Computed values

Calculations on the Fe(Y) defect in cubic Y2O3 (charge 0, spin 5/2, on the Y site with 6 O at a mean 2.28 Å, about S6 symmetry, nucleus: Y with 6 O at 2.25 to 2.32 Å, 3.44 Å from the atom with the most spin, mean of 6 alike) with HSE06 (remark: hardly checked against measurements for such a metal; the isotropic part lacks core polarization) yield a ⁸⁹Y isotropic hyperfine coupling constant of -0.59 MHz and an Y-89 axial HFCC b (A∥ = a_iso + 2b) of -0.12 MHz.
Calculations on the (N(O)–Y(Hf)) defect complex in m-HfO2 (charge +3, spin 1/2, on the O site with 3 Hf at a mean 2.08 Å, about C1 symmetry, nucleus: Y with 6 O at 2.11 to 2.30 Å and 1 N at 2.95 Å, part of the defect, 2.95 Å from the atom with the most spin) with HSE06 (remark: the isotropic part lacks core polarization) yield a ⁸⁹Y isotropic hyperfine coupling constant of 0.82 MHz and an Y-89 axial HFCC b (A∥ = a_iso + 2b) of -0.12 MHz.